{"compound": "K₄Pr₃NpS₈", "space_group": "#166", "method": "r2SCAN+rVV10", "site-projected moment m(Np), neglecting 4f moments [μ_B]": 3.64}
{"compound": "C₁₀H₁₂O₂S₄W", "space_group": "#2", "method": "r2SCAN+rVV10", "average W Bader charge [e]": 1.64, "average H Bader charge [e]": 0.05, "average C Bader charge [e]": 0.09, "average O Bader charge [e]": -1.19, "average S Bader charge [e]": -0.18}
{"compound": "Li₂Y₂PaS₆", "space_group": "#12", "method": "DFT-r2SCAN", "V/N [A^3/atom]": 22.9}
{"compound": "In₁₅Bi₄Sb", "space_group": "#123", "method": "r2SCAN+rVV10", "indium 5s occupation number per atom": 1.4, "normalized first moment of the occupied In 5s projected density of states about EF [eV]": -4.37, "indium 5p occupation number per atom": 1.6, "bismuth 6s occupation number per atom": 1.8, "normalized first moment of the occupied Bi 6s projected density of states about EF [eV]": -10.60, "bismuth 6p occupation number per atom": 3.0}
{"compound": "KTaBr3Cl3", "space_group": "R3m", "method": "r2SCAN+rVV10 shifted to the HSE06 gap", "optical absorption edge at 1 μm⁻¹ (direct transitions only) [eV]": 2.95, "calculated absorption onset relative to the band gap [eV]": 0.04, "optical absorption edge at 10 μm⁻¹ (direct transitions only) [eV]": 3.23, "direct optical absorption coefficient α at λ = 589 nm [per μm]": 0.00, "photovoltaic efficiency limit of a 0.5 μm film from direct optical transitions [%]": 5.2}
{"compound": "Pb₂TmSbO₆", "space_group": "#15", "method": "DFT-r2SCAN", "V/N [A^3/atom]": 14.1}
{"compound": "Y₃Mg₃RhPdCu", "space_group": "#174", "method": "DFT-r2SCAN", "real dielectric function ε1(633 nm)": -6.5, "ε″(633 nm)": 16}
{"compound": "Zr₄RuRh", "space_group": "#123", "method": "DFT-r2SCAN", "dNN(Zr–Ru) [angstrom]": 2.83, "dNN(Zr–Rh) [angstrom]": 2.84}
{"compound": "SrBiRuO₆", "space_group": "#163", "method": "DFT-r2SCAN", "abs(m_spin) on Ru (SOC) [μ_B]": 1.46}
{"compound": "Mo₂Sb₂O₁₁", "space_group": "#166", "method": "r2SCAN+rVV10 shifted to the HSE06 gap", "optical absorption edge at 1 μm⁻¹ (direct transitions only) [eV]": 3.97, "calculated absorption onset relative to the band gap [eV]": 0.12, "optical absorption edge at 10 μm⁻¹ (direct transitions only) [eV]": 4.14, "direct optical absorption coefficient α at λ = 589 nm [per μm]": 0.00, "photovoltaic efficiency limit of a 0.5 μm film from direct optical transitions [%]": 0.0}
{"compound": "KMoOCl4", "space_group": "P21/c", "method": "r2SCAN+U+rVV10", "chlorine 3p occupation number per atom": 5.4, "occupied Cl 3p band centre relative to the VBM [eV]": -1.86}
{"compound": "C24H20O4PRe", "space_group": "I-4", "method": "r2SCAN+rVV10", "effective mass of holes in the a–b plane [m_0]": 21, "m*h,∥c [m_0]": 9.5}
{"compound": "N₃S₃F₃", "space_group": "#148", "method": "r2SCAN + spin-orbit coupling", "spin-orbit-induced spin splitting in the valence band [meV]": 0.00, "valence-band linear Rashba/Dresselhaus spin-splitting coefficient [eV Å]": 0.00, "energy separation of the spin-split conduction bands [meV]": 0.00, "spin-splitting parameter α of the conduction band [eV Å]": 0.00}
{"compound": "Mg₂In₂Se₄S", "space_group": "#164", "method": "r2SCAN + spin-orbit coupling", "r2SCAN+SOC band gap [eV]": 1.15}
{"compound": "TlHgVCl4", "space_group": "P21/m", "method": "r2SCAN+U+rVV10", "formation enthalpy [eV/atom]": -1.06}
{"compound": "tetragonal NaBH₄", "space_group": "#137", "method": "DFT-r2SCAN", "shear modulus μ [GPa]": 12.2, "Young modulus [GPa]": 31.0, "Poisson's ratio": 0.27, "ρ [g/cm3]": 1.17, "bulk modulus (K) [GPa]": 22.1, "A^U": 0.52, "observed": "bulk modulus 22.2 GPa (tetragonal); NaBH4 (cubic, Fm-3m): density 1.074 g/cm³ (293 K)"}
{"compound": "ZrNbGe", "space_group": "P4/nmm", "method": "DFT-r2SCAN", "interband ε2 averaged over 800–2500 nm": 33}
{"compound": "Ba₂Au₄Ga₃Bi", "space_group": "#115", "method": "DFT-r2SCAN", "real dielectric function ε1(633 nm)": -8.7, "ε″(633 nm)": 20}
{"compound": "Ca₂PdRuO₆", "space_group": "#12", "method": "DFT-r2SCAN", "ρλ product along the least favorable axis [×10⁻¹⁶ Ω m²]": 67.5, "current spin polarization [%]": -99}
{"compound": "La2Pt4Ga3As", "space_group": "P-4m2", "method": "DFT-r2SCAN", "absorptive part of the interband relative permittivity at 3 eV": 7.6, "absorptive part of the interband relative permittivity at 5 eV": 8.4}
{"compound": "Fe₆OF₁₁", "space_group": "#38", "method": "DFT-HSE06", "largest sphere-integrated Fe moment magnitude [μ_B]": 4.00, "largest sphere-integrated O moment magnitude [μ_B]": 0.28}
{"compound": "CaScPd₂", "space_group": "#123", "method": "DFT-r2SCAN", "free-carrier plasma energy without interband screening [eV]": 5.59, "lowest unscreened intraband plasma energy over electric-field directions [eV]": 5.54, "first (lowest) plasmon energy [eV]": 10.27, "plasmonic figure of merit −ε′/ε″ at 633 nm": 1.1, "total solar absorptance of an opaque surface [%]": 35, "VLT (10 nm film) [%]": 50}
{"compound": "La₂AgAu₃", "space_group": "#44", "method": "DFT-r2SCAN", "formation enthalpy [eV/atom]": -0.71}
{"compound": "HfPS", "space_group": "#71", "method": "DFT-r2SCAN", "total DOS at the Fermi energy calculated with SOC [per eV per atom]": 0.14, "cohesive energy with SOC [eV/atom]": 5.54}